Task: estimate the PBEsol result for Al4NSb3 [I-42m] (+3% axial strain in the [110] direction).
Answer: calculated band gap 0.00 eV

Task: estimate the LDA result for Al2GaP3 [P3m1] (-1.6% axial strain in the [0001] direction).
Answer: calculated band gap 1.38 eV

Q: What does PBEsol+DMFT give for RhPt [I41/amd]?
A: The calculated band gap is 0.00 eV.

Q: What does HSE06 give for SrCa3S4 [P4/mmm] (-0.75% uniaxial strain along [110])?
A: The calculated band gap is 3.40 eV.

Task: estimate the HSEsol result for ScBa2O3F [P4/nmm] (-2.4% axial strain in the [001] direction).
Answer: calculated band gap 5.16 eV

Q: What does r2SCAN give for AlAuNiZr [P-3m1]?
A: The calculated band gap is 0.00 eV.

Q: What does r2SCAN+rVV10 give for WTl6O12 [R-3]?
A: The calculated band gap is 0.57 eV.

Task: estimate the r2SCAN+SOC result for Ta2VNb [Fm-3m] (same cell size and shape as NbVMo2).
Answer: calculated band gap 0.00 eV

Task: estimate the M06 result for MgSiO3 [R3c] (under 4.5 GPa pressure).
Answer: calculated band gap 8.77 eV
In the lab, MgSiO3 (enstatite, Pbca) at ambient pressure shows a band gap of 8.8 eV (300 K, normal-incidence specular reflectance).

Q: What does HSE06 give for Al3FeMn5 [Fmm2]?
A: The calculated band gap is 0.00 eV.

Q: What does HSE06 give for cubic CaSiO3 perovskite [Pm-3m]?
A: The calculated band gap is 5.83 eV.

Q: What does optPBE-vdW give for LuH2I [R-3m]?
A: The calculated band gap is 1.65 eV.